First-principles data

## YPtGe2 in Immm, r2SCAN structure, axes a < b < c
LAK + Boltzmann transport with a constant mean free path results
remark: the same calculation in r2SCAN missed its lab check; so anisotropic that a polycrystal's value can lie far from the mean
apparent carrier concentration from the magnitude of the mean Hall coefficient at 295 K: 0.968 ×10²² cm⁻³
Hall mobility at 295 K normalized to a 1 nm mean free path: 2.40 cm²/Vs

## Co2PdTa4Se12 in C2/m, monoclinic, at the r2SCAN equilibrium geometry, lattice constants ordered b < a < c
r²SCAN + Boltzmann transport with a constant mean free path results
remark: this method missed its lab check; without dispersion, so weakly bound layers or chains may lie too far apart; its Fermi surface is small, so slight doping could change this greatly; may not be converged; the bands' parts of the mean Hall coefficient nearly cancel, so unequal scattering could change even its sign; so anisotropic that a polycrystal's value can lie far from the mean; numerically unsure, as it hardly conducts in one direction
apparent carrier concentration from the magnitude of the mean Hall coefficient at 295 K: 0.0755 ×10²² cm⁻³